When a Si atom (in H3NSi3; bonded to H and N, and to 2 Ru of the surface; one of 2 alike) of reacted trisilylamine (split into H6NSi3 (on Ru) and 3 × H (on Ru)) on clean Ru(0001) (adsorbed at an areal density of 0.99/nm²) is calculated with RPBE ΔSCF on r²SCAN+rVV10 geometries (remark: not checked against measurements; other products may be lower), the Si 2p3/2 core-electron binding energy shift (ΔCEBE) relative to Si attached to 3 H and N in an isolated SiH3(NSi2H6) molecule, once the adsorbate-free surface's work function is added is -2.23 eV.
When a Si atom (in C4H12NSi; bonded to N and 2 C, and to N of the surface) of the adsorbed product of the step N-H* + SiMe2(NMe2)2 → N-SiMe2(NMe2)* + HNMe2 on (0001) surface of β-Si3N4 with NH2 and NH coverages of 6.0 and 6.0 nm⁻² (adsorbed at an areal density of 0.67/nm²) is calculated with HSE06 ΔSCF on r²SCAN+rVV10 geometries (remark: not checked against measurements; the product may have lower forms), the ΔBE(Si 2p3/2) relative to Si bound to 2 N and 2 C in BDMADMS vapor is -1.09 eV.
We ran RPBE ΔSCF on r²SCAN+rVV10 geometries on a Si atom (in H7NSi3; bonded to 2 H and N, and to Co of the surface; one of 2 alike) of reacted trisilylamine (split into H7NSi3 (on Co and Si), H (on Co) and H (on Co and Si)) on (111)-oriented CoSi2 with a bare surface ending in the atomic planes Si, Co, Si (adsorbed at an areal density of 0.91/nm²) (remark: not checked against measurements; other products may be lower) and found that its Si 2p3/2 core-electron binding energy shift (ΔCEBE) relative to Si attached to 3 H and N in an isolated SiH3(NSi2H6) molecule, once the adsorbate-free surface's work function is added is -1.66 eV.
We ran PBEsol ΔSCF on r²SCAN+rVV10 geometries on a Si atom (bonded to H and 3 N, and to N of the surface) of intact adsorbed SiH(NMe2)3 on clean TiN(100) (adsorbed at an areal density of 0.86/nm²) (remark: not checked against measurements; the hole is probably overscreened in this small cell) and found that its core-level Si 2p3/2 binding-energy shift (relative to Si bonded to H and 3 N in gaseous SiH(NMe2)3, after adding the adsorbate-free surface's work function) is -1.11 eV.
When a Si atom (bonded to 2 N and 2 C) of intact adsorbed SiMe2(NMe2)2 on HfO2 (amorphous, 6.7 surface OH per nm²) (adsorbed at an areal density of 0.84/nm²) is calculated with PBEsol ΔSCF on r²SCAN+rVV10 geometries (remark: not checked against measurements; one small patch, and a learned potential made the glass), the ΔBE(Si 2p3/2) relative to Si bound to 2 N and 2 C in BDMADMS vapor is -0.44 eV.
We ran r²SCAN ΔSCF on r²SCAN+rVV10 geometries on a Si atom (bonded to 2 H and 2 Cl, and to 2 Cu of the surface) of intact adsorbed SiH2Cl2 on clean Cu(111) (adsorbed at an areal density of 1.14/nm²) (remark: not checked against measurements) and found that its Si 2p3/2 core-level shift relative to Si bonded to 2 H and 2 Cl in gas-phase SiH2Cl2 after adding the work function of the adsorbate-free surface is -2.59 eV, its initial-state component of the Si 2p3/2 chemical shift with respect to silicon bonded to 2 hydrogen and 2 chlorine atoms in gaseous SiH2Cl2, after adding the work function of the surface before adsorption is 0.78 eV and its final-state (screening) part of the Si 2p3/2 shift (relative to Si bonded to 2 H and 2 Cl in gaseous SiH2Cl2, after adding the adsorbate-free surface's work function) is -3.37 eV.
We ran RPBE ΔSCF on r²SCAN+rVV10 geometries on a Si atom (bonded to 3 C and Cl) of intact adsorbed SiMe3Cl on O-covered Mo(110) (0.50 ML, threefold sites, 2×1) (adsorbed at an areal density of 0.89/nm²) (remark: not checked against measurements; at best metastable, as a reacted form is lower) and found that its Si 2p3/2 core-level shift relative to Si bonded to 3 C and Cl in gas-phase SiMe3Cl (adsorbate-free surface's work function added) is -0.56 eV.
We ran RPBE ΔSCF on r²SCAN+rVV10 geometries on a Si atom (in C3H9Si; bonded to 3 C, and to Si of the surface) of reacted SiMe3Cl (split into C3H9Si (on Si and Ti) and Cl (on Ti)) on bare (001) surface of C54-TiSi2 (adsorbed at an areal density of 0.64/nm²) (remark: not checked against measurements; the thin slab distorts; the surface is metastable, as it has a lower form; other products may be lower) and found that its Si 2p3/2 core-level shift relative to Si bonded to 3 C and Cl in gas-phase SiMe3Cl (adsorbate-free surface's work function added) is -3.07 eV.
When a Si atom (in SiH2; bonded to 2 H, and to 2 O and Zr of the surface) of reacted SiH2I2 (split into SiH2 (on O and Zr), I (on Zr) and I (with no bond to the surface)) on (-111)-oriented monoclinic ZrO2 after surface hydroxylation (4.5 × 10¹⁴ OH/cm² in bridging sites) (adsorbed at an areal density of 0.75/nm²) is calculated with PBEsol ΔSCF on r²SCAN+rVV10 geometries (remark: not checked against measurements; other products may be lower), the Si 2p3/2 binding energy minus that of Si coordinated by 2 H and 2 I in gas-phase SiH2I2 is -1.61 eV.
We ran PBEsol ΔSCF on r²SCAN+rVV10 geometries on a Si atom (in SiH3; bonded to 3 H, and to O of the surface) of the adsorbed product of the step O-H* + Si2H6 → O-SiH3* + SiH4 on α-Al2O3 (0001) (hydroxylated, bridging OH: 15.3 nm⁻²) (adsorbed at an areal density of 0.73/nm²) (remark: not checked against measurements; the product may have lower forms) and found that its Si 2p3/2 CLS vs. the Si site with 3 H and one Si as bonded neighbors in gas-phase Si2H6 is -1.12 eV.
We ran HSE06 ΔSCF on r²SCAN+rVV10 geometries on a Si atom (in C3H9O3Si; bonded to 3 O, and to O of the surface) of the adsorbed product of the step O-H* + SiPh(OMe)3 → O-Si(OMe)3* + C6H6 on α-cristobalite SiO2(101) surface with 4.9 single silanol groups per nm² (adsorbed at an areal density of 0.61/nm²) (remark: not checked against measurements; the product may have lower forms) and found that its core-level Si 2p3/2 binding-energy shift (relative to Si bonded to 3 O and C in gaseous SiPh(OMe)3) is 1.35 eV.
When a Si atom (in Cl5Si2; bonded to 2 Cl and Si, and to Si of the surface) of reacted Si2Cl6 (split into Cl5Si2 (on Si) and Cl (on Si)) on bare Si(100), with buckled dimers (p(2×2)) (coverage 0.85 per nm²) is calculated with HSE06 ΔSCF on r²SCAN+rVV10 geometries (remark: not checked against measurements; other products may be lower), the Si 2p3/2 CLS vs. the Si site with 3 Cl and one Si as bonded neighbors in gas-phase Si2Cl6 is -2.47 eV.